Computed values

YFe2Ga2B (space group P4/mmm); r2SCAN meta-GGA; states at the Fermi level per eV per atom of its element (Y 4d): 0.73; states at the Fermi level per eV per atom of its element (Fe 3d): 0.54; states at the Fermi level per eV per atom of its element (Ga 4s): 0.013; states at the Fermi level per eV per atom of its element (Ga 4p): 0.16; states at the Fermi level per eV per atom of its element (B 2p): 0.090
Y6IrTe5 (space group C2/m); r2SCAN+rVV10; plasma frequency: 1.32 eV; rms Fermi velocity: 2.06 ×10⁵ m/s; resistivity times mean free path: 63.0 ×10⁻¹⁶ Ω m²; lowest plasma frequency: 1.18 eV; highest plasma frequency: 1.41 eV; resistivity times mean free path along best axis: 53.5 ×10⁻¹⁶ Ω m²
Cs3YTh2S6 (space group C2/m); r2SCAN+rVV10; interband ε2 (0.5 eV): 0.27; interband ε2 (0.75 eV): 6.2; interband ε2 (1 eV): 4.4; interband ε2 (1.25 eV): 2.4; interband ε2 (1.5 eV): 1.7; interband ε2 (2 eV): 1.9
CaLaFeMoO6 (space group Pc); r2SCAN+U; quadrupole coupling size (La): 51.0 MHz; highest NQR line (La): 10.4 MHz; field gradient Vzz (Fe): -2.75 ×10²¹ V/m²; field gradient's asymmetry (Fe): 0.67; field gradient Vzz (Mo): -9.68 ×10²¹ V/m²; field gradient's asymmetry (Mo): 0.11
Ag7Te (space group Fm-3m); r2SCAN meta-GGA; states at the Fermi level per eV per atom of its element (Ag 4d): 0.033; states at the Fermi level per eV per atom of its element (Te 5s): 0.047; states at the Fermi level per eV per atom of its element (Te 5p): 0.43
Ir2Pt (space group P-3m1); r2SCAN meta-GGA; volume: 15 Å³/atom
C4H5FO2 (space group P21/c); r2SCAN+rVV10; distance to the next valence band: 0.00 eV
La5Cu2Zn (space group I4/mcm); r2SCAN meta-GGA; elastic constant (C11): 61.2 GPa; elastic constant (C12): 35.6 GPa; elastic constant (C13): 29.9 GPa; elastic constant (C33): 46.8 GPa; elastic constant (C44): 17.1 GPa; elastic constant (C66): 13.6 GPa
MnRhGa (space group P63/mmc); r2SCAN meta-GGA; field gradient Vzz (Mn): -0.89 ×10²¹ V/m²; field gradient's asymmetry (Mn): 0.00; quadrupole coupling size (Mn): 7.13 MHz; highest NQR line (Mn): 2.14 MHz; field gradient Vzz (Rh): 8.41 ×10²¹ V/m²; field gradient's asymmetry (Rh): 0.00
Ca4Mg2Ag5 (space group Ibam); r2SCAN meta-GGA; mean Bader charge (Ca): 1.33 e; mean Bader charge (Mg): 1.33 e; mean Bader charge (Ag): -1.59 e
EuBe13 (space group Fm-3c), 151Eu Mössbauer spectrum; r2SCAN meta-GGA; isomer shift against EuF3 (Eu): -4.9 mm/s; quadrupole coupling (Eu): 0.00 mm/s
Nd2H2I3Br (space group P3m1); r2SCAN+rVV10; volume: 27 Å³/atom
Ca2Cu2In (space group C2/c); r2SCAN meta-GGA; interband ε2 (0.5 eV): 82; interband ε2 (0.75 eV): 50; interband ε2 (1 eV): 31; interband ε2 (1.25 eV): 29; interband ε2 (1.5 eV): 21; interband ε2 (2 eV): 11
CaRh5Sb2 (space group Immm); r2SCAN meta-GGA; bulk modulus: 143 GPa
NiIr2Zn3 (space group Cmmm); r2SCAN meta-GGA; volume: 13 Å³/atom
Sr2MgPt3Ge4 (space group P-4m2); r2SCAN meta-GGA; plasma frequency: 4.68 eV; rms Fermi velocity: 6.23 ×10⁵ m/s; resistivity times mean free path: 14.7 ×10⁻¹⁶ Ω m²; lowest plasma frequency: 3.66 eV; highest plasma frequency: 5.12 eV; resistivity times mean free path along best axis: 12.5 ×10⁻¹⁶ Ω m²
MgNbRhIr (space group F-43m); r2SCAN meta-GGA; electrons per atom (filled shells, Nb 4d): 4.2; band centre from the Fermi level (filled shells, Nb 4d): -3.70 eV; electrons per atom (filled shells, Rh 4d): 8.4; band centre from the Fermi level (filled shells, Rh 4d): -3.27 eV; electrons per atom (filled shells, Ir 5d): 8.1; band centre from the Fermi level (filled shells, Ir 5d): -3.63 eV
PbBiIO6 (space group P312); r2SCAN shifted to the HSE06 gap; refractive index at 589 nm (across c): 2.30; refractive index at 589 nm (along c): 2.14
Lu2MnO2Se2 (space group P-4m2); r2SCAN meta-GGA; largest spin moment within a sphere: 4.18 μB
YZnB5O10 (space group P21/c); r2SCAN shifted to the HSE06 gap; refractive index at long wavelengths: 1.73; electronic permittivity: 3.00; refractive index at 589 nm: 1.75; birefringence at long wavelengths: 0.032; birefringence at 589 nm: 0.033; Abbe number: 78
CdAs2 (space group Pna21); r2SCAN+rVV10; mean Bader charge (Cd): 0.54 e; mean Bader charge (As): -0.27 e
Ba2Mg6ZnAl (space group R-3m); r2SCAN meta-GGA; plasma frequency: 2.42 eV; rms Fermi velocity: 3.88 ×10⁵ m/s; resistivity times mean free path: 35.0 ×10⁻¹⁶ Ω m²; lowest plasma frequency: 1.94 eV; highest plasma frequency: 2.62 eV; resistivity times mean free path along best axis: 29.7 ×10⁻¹⁶ Ω m²
C6H6Cl2FeN2S2 (space group C2/c); r2SCAN+rVV10; bulk over shear modulus: 2.77; longitudinal sound speed: 3.67 km/s; transverse sound speed: 1.81 km/s; mean sound speed: 2.04 km/s; Debye temperature: 263 K; minimum lattice thermal conductivity: 0.76 W/(m K)
K4Np3TiS8 (space group R-3m); HSE06 hybrid DFT; theoretical band gap: 0.9 eV